Task: estimate the DFT (r2SCAN) result for ZrSi₃Ge₄ (Cm).
Answer: theoretical density 5.168 g/cm³, mean nearest-neighbor separation 2.448 Å, a-axis length 13.82 Å, unit cell dimension b 3.853 Å, unit-cell parameter c 5.623 Å and β (conventional cell) 90.11 degrees

Q: What does DFT (PBEsol) give for AlGa₃P₃Sb (P3m1)?
A: The theoretical density is 4.214 g/cm³, the mean nearest-neighbor separation is 2.397 Å, the a-axis length is 3.955 Å, the unit-cell parameter c is 13.11 Å and the mean P-site bond distance (CN = 4) is 2.392 Å.

Q: What does DFT (PBE) give for SbAlPAs (Pmm2)?
A: The theoretical density is 3.933 g/cm³, the mean nearest-neighbor separation is 2.497 Å, the a-axis length is 4.000 Å, the unit cell dimension b is 4.357 Å, the unit-cell parameter c is 6.168 Å and the mean Sb-site bond distance (CN = 4) is 2.760 Å.

Task: estimate the DFT (PBEsol) result for CSi₇ (Amm2).
Answer: theoretical density 2.502 g/cm³, mean nearest-neighbor separation 2.138 Å, a-axis length 3.630 Å, unit cell dimension b 7.359 Å, unit-cell parameter c 10.36 Å and mean C-site bond distance (CN = 4) 2.048 Å

Task: estimate the DFT (r2SCAN) result for GeAs₂S₂Te₂ (Imm2).
Answer: theoretical density 5.082 g/cm³, mean nearest-neighbor separation 2.423 Å, a-axis length 5.427 Å, unit cell dimension b 5.728 Å, unit-cell parameter c 11.39 Å and mean As-site bond distance (CN = 6) 2.821 Å

Q: What does DFT (r2SCAN) give for Al₄AsSb₃ (Cmmm)?
A: The theoretical density is 5.443 g/cm³, the mean nearest-neighbor separation is 2.883 Å, the a-axis length is 6.957 Å, the unit cell dimension b is 13.92 Å, the unit-cell parameter c is 3.454 Å and the mean Al-site bond distance (CN = 13) is 3.157 Å.

Q: What does DFT (PBE) give for Hf₂SrBaS₆ (P6̄m2)?
A: The theoretical density is 5.127 g/cm³, the mean nearest-neighbor separation is 2.716 Å, the a-axis length is 6.845 Å, the unit-cell parameter c is 6.179 Å and the mean Hf-site bond distance (CN = 6) is 2.539 Å.

Task: estimate the DFT (PBE) result for Ga₂InGdO₆ (Cm).
Answer: theoretical density 6.484 g/cm³, mean nearest-neighbor separation 1.972 Å, a-axis length 12.43 Å, unit cell dimension b 3.405 Å, unit-cell parameter c 6.184 Å and β (conventional cell) 96.80 degrees

Q: What does DFT (PBE) give for AlBa₂SbO₆ (P4/mmm)?
A: The theoretical density is 6.455 g/cm³, the mean nearest-neighbor separation is 2.157 Å, the a-axis length is 4.039 Å, the unit-cell parameter c is 8.192 Å and the mean Sb-site bond distance (CN = 6) is 2.010 Å.

Q: What does DFT (PBE) give for Al₃BP₄ (Cm)?
A: The theoretical density is 2.428 g/cm³, the mean nearest-neighbor separation is 2.192 Å, the a-axis length is 13.85 Å, the unit cell dimension b is 3.699 Å, the unit-cell parameter c is 6.481 Å and the β (conventional cell) is 117.3 degrees.

Task: estimate the DFT-LDA result for Sn₈AuPd (C222).
Answer: theoretical density 8.847 g/cm³, mean nearest-neighbor separation 2.770 Å, a-axis length 6.399 Å, unit cell dimension b 11.43 Å, unit-cell parameter c 6.433 Å and mean Pd-site bond distance (CN = 8) 2.764 Å

Task: estimate the DFT (PBEsol) result for CrTiCN (R3m).
Answer: theoretical density 5.796 g/cm³, mean nearest-neighbor separation 2.052 Å, a-axis length 2.971 Å, unit-cell parameter c 14.16 Å and mean Cr-site bond distance (CN = 6) 2.060 Å